PdNiSi (P31m), Zn substituting for Si (next to 6 Ni and 3 Pd), 1 in 9; PET-OMAD-S (machine-learned potential); energy of substitution: 1.67 eV